DFT results

Crystal & Space group & System & Theory & Remark & Isotropic part of the ²⁹Si hyperfine tensor [MHz] & Anisotropic HF interaction constant b for ²⁹Si (defined by A∥ = a + 2b) [MHz] \\
\hline
c-Si & - & Bi-vacancy complex (Bi_Si–Vac_Si), charge +1, spin 1, about Cs symmetry, nucleus: Si with 3 Si at 2.34 to 2.36 Å and 1 Bi at 2.74 Å, 4.5 Å from the atom with the most spin, mean of 2 alike & r2SCAN on HSE06 geometries & the ground state is unsure; the isotropic part lacks core polarization & -33.2 & -7.16 \\
4H-SiC & P6₃mc & Rh interstitial defect, 4H polytype, charge +1, spin 1, about C3v symmetry, nucleus: Si with 4 C at 1.79 to 2.04 Å and 1 Rh at 2.17 Å, 2.17 Å from the atom with the most spin, mean of 3 alike & r2SCAN on HSE06 geometries & the ground state is unsure; the isotropic part lacks core polarization & -4.32 & 2.35 \\
beta-Si₃N₄ & P6₃/m & Re incorporated on the Si sublattice, charge +1, spin 1, about Cs symmetry, nucleus: Si with 4 N at 1.71 to 1.74 Å, 3.01 Å from the atom with the most spin, mean of 2 alike & DD-PBE0 on HSE06 geometries & the isotropic part lacks core polarization & -10.3 & -1.20 \\
zinc-blende Si₀.₅Ge₀.₅ & - & Hg incorporated on the Si sublattice, an ordered alloy, charge -1, spin 1/2, about Cs symmetry, nucleus: Si with 4 Ge at 2.38 to 2.41 Å, 6.2 Å from the atom with the most spin & DD-PBE0 on HSE06 geometries & sensitive to the k-mesh; the isotropic part lacks core polarization & -8.65 & -3.04 \\
hafnon (HfSiO₄) & - & La–H defect pair (La_Hf–Hᵢ), charge +1, spin 1/2, about C1 symmetry, nucleus: Si with 4 O at 1.61 to 1.66 Å, 2.83 Å from the atom with the most spin & DD-PBE0 on HSE06 geometries & the defect's images may have set the spin's place; the isotropic part lacks core polarization & 13.2 & -0.56 \\
cubic diamond (C) & - & Mg–Si defect pair (Mg_C–Si_C), charge +1, spin 1/2, about Cs symmetry, nucleus: Si with 3 C at 1.82 Å and 1 Mg at 2.23 Å, part of the defect, 2.38 Å from the atom with the most spin & PBEsol on HSE06 geometries & probably depends on the cell's size; the isotropic part lacks core polarization & 16.6 & 0.74 \\
α-quartz SiO₂ & P3₂21 & F–Zr defect pair (F_O–Zr_Si), charge 0, spin 1/2, about C1 symmetry, nucleus: Si with 3 O at 1.61 to 1.62 Å and 1 F at 1.69 Å, 3.01 Å from the atom with the most spin & HSE06 & this charge is never the stable one; the isotropic part lacks core polarization & -116 & -12.0 \\